DFT results

We ran r²SCAN on the (001) facet of CsI3 (cesium triiodide) (#62) (15.7 Å film) and found that its surface energy γ is 0.09 J m-2.
When NiPd(10-10) surface (#164) (7.0 Å film) is calculated with SevenNet-0 (machine-learned potential), the surface energy γ is 1.23 J m-2.
When the (11-20) surface of ScGaN2 (P3m1) (10.2 Å film) is calculated with PBE, the surface energy γ is 1.26 J m-2.
We ran PBEsol on the (001) facet of TiN (titanium nitride) (16.8 Å film) and found that its surface energy γ is 1.52 J m-2.
We ran PBEsol on L12 AuTi3(111) surface (13.9 Å film) and found that its surface energy γ is 2.02 J m-2.
We ran WC on the (001) facet of karrooite (magnesium dititanate) (#63) (15.0 Å film) (remark: doubtful: it includes the strain energy of another functional's geometry) and found that its surface energy γ is 1.37 J m-2.
When YAuSn(10-10) surface (#186) (16.3 Å film) is calculated with MACE-MPA-0 (machine-learned potential), the surface energy γ is 1.08 J m-2.
When the (11-20) surface of GeSnSTe (R3m) (6.3 Å film) is calculated with PET-MAD-S 1.6 (machine-learned potential), the surface energy γ is 0.41 J m-2.
When PtAu3(010) surface (#12) (8.5 Å film) is calculated with EAM (force field), the surface energy γ is 0.73 J m-2.
When MnZn(110) surface (#221) (8.3 Å film) is calculated with LDA (remark: doubtful: it includes the strain energy of another functional's geometry), the surface energy γ is 2.17 J m-2.
We ran PBEsol on the (10-10) surface of Pb6S5Se (P-3m1) (7.3 Å film) and found that its surface energy γ is 0.43 J m-2.
When InAl3P4(11-20) surface (#156) (7.9 Å film) is calculated with PET-OMAD-S (machine-learned potential), the surface energy γ is 0.81 J m-2.
When cinnabar cadmium telluride(10-10) surface (#152) (9.1 Å film) is calculated with PBEsol, the surface energy γ is 0.40 J m-2.
When Cd2ZnS2Se(010) surface (#44) (18.2 Å film) is calculated with PET-MAD-S 1.6 (machine-learned potential), the surface energy γ is 0.47 J m-2.
When the (010) surface of IrPdGe2 (Pmc21) (18.6 Å film) is calculated with r²SCAN, the surface energy γ is 1.58 J m-2.
We ran PBE on GeSiC2(11-20) surface (#160) (7.9 Å film) and found that its surface energy γ is 1.79 J m-2.
We ran SevenNet-0 (machine-learned potential) on RhIrO4(010) surface (#65) (12.9 Å film) and found that its surface energy γ is 0.86 J m-2.
When the (001) surface of TaB (Fm-3m) (13.8 Å film) is calculated with PET-OMat-S (machine-learned potential), the surface energy γ is 2.06 J m-2.
When the (100) surface of NbMo (Cmmm) (11.3 Å film) is calculated with WC (remark: doubtful: it includes the strain energy of another functional's geometry), the surface energy γ is 3.37 J m-2.
We ran PBEsol on the (110) surface of Au5Ag (C2/m) (8.2 Å film) and found that its surface energy γ is 1.29 J m-2.
When the (10-10) surface of wurtzite InN (P63mc) (9.2 Å film) is calculated with LDA (remark: doubtful: it includes the strain energy of another functional's geometry), the surface energy γ is 1.49 J m-2.
When HfZr2S6(11-20) surface (#164) (7.0 Å film) is calculated with LDA, the surface energy γ is 0.51 J m-2.
We ran PET-OMat-S (machine-learned potential) on Ta2NbCo9(0001) surface (#164) (6.3 Å film) and found that its surface energy γ is 2.43 J m-2.
We ran PBE on the (100) surface of CrFe4 (C2/m) (5.7 Å film) (remark: doubtful: it includes the strain energy of another functional's geometry) and found that its surface energy γ is 2.90 J m-2.